Calculated properties

We ran DFT-PBEsol on a kink in the [1-11]-oriented step on the (110) surface of Mo (Im-3m) (non-reconstructed (13 11 -4) vicinal model, 9.0 Å between kinks, 9.2 Å terraces, Mo site with CN = 9 for r_cut = 3.25 Å) and found that its displacement u⊥ from the bulk lattice site (normal to the vicinal plane, positive outwards) is -0.17 Å, its mean bond strain with respect to the bulk crystal is -1.9 % and its occupied d-band center relative to the Fermi level is -2.33 eV.

When the [1-10] step on the (110) surface of NiAl (Pm-3m) (single-height step on vicinal (3 3 -1) with 8.6 Å wide terraces, no reconstruction, PBEsol lowest-energy edge at midpoint chemical potentials, minimum coordination number 7 at Al, 0.5 extra Al atoms per repeat unit with respect to the bulk and terraces, at the Al site with coordination number 13 within 2.98 Å) is calculated with DFT-PBEsol, the displacement u⊥ from the bulk lattice site (normal to the vicinal plane, positive outwards) is 0.08 Å and the mean bond strain with respect to the bulk crystal is 0.0 %.

When the [1-10] step on the (110) surface of Cu (Fm-3m) (average over 7-fold coordinated Cu atoms (neighbors within 3.03 Å) on the stepped (5 5 -1) surface with 8.9 Å wide terraces and unreconstructed single-layer steps) is calculated with DFT-PBEsol, the displacement u⊥ from the bulk lattice site (normal to the vicinal plane, positive outwards) is -0.12 Å, the mean bond strain with respect to the bulk crystal is -1.9 % and the occupied d-band center relative to the Fermi level is -2.42 eV.

We ran DFT-PBEsol on the close-packed B-type step (triangular microfacet) on the (111) surface of CoSi2 (fluorite phase, monolayer step from vicinal (331), unreconstructed 7.6 Å terraces topped by an intact Si-Co-Si triple layer, edge termination ranked second in stability by PBEsol at the middle of the chemical potential range, its most undercoordinated atom Si with 4 neighbors, 1 extra Si per repeat unit beyond bulk and terraces, values for the Si having 9 neighbors out to 2.76 Å) and found that its displacement u⊥ from the bulk lattice site (normal to the vicinal plane, positive outwards) is 0.17 Å and its mean bond strain with respect to the bulk crystal is 1.0 %.

We ran DFT-PBEsol on the close-packed step with a square microfacet (A-step) on the N termination of the (111) surface of TiN (Fm-3m) (1 ML step without reconstruction, from vicinal (113) (w_terrace = 4.3 Å), 2nd most stable step-edge termination at mid-range μ in PBEsol, CN_min = 3 (Ti), ΔN_N = −1.3 per period referenced to bulk and terraces, at the 5-coordinate N site, neighbour cutoff 2.53 Å) and found that its displacement u⊥ from the bulk lattice site (normal to the vicinal plane, positive outwards) is 0.08 Å and its mean bond strain with respect to the bulk crystal is -1.7 %.

When the (111) surface of RuAl (Pm-3m) (Al atom 2.49 Å below the topmost atom on the Ru-terminated face of a relaxed 15.5 Å thick (1×1) slab, opposite face Al-terminated, cleaved between planes 0.86 Å apart) is calculated with DFT-r2SCAN (remark: r2SCAN probably overstates the clean faces' magnetism), the z − z_bulk (z along the outward surface normal) is -0.08 Å, the in-plane displacement from the bulk position is 0.00 Å, the Bader charge is 2.07 e, the d_min(Al-Ru) is 2.486 Å and the atomic moment μat is 0.02 μB.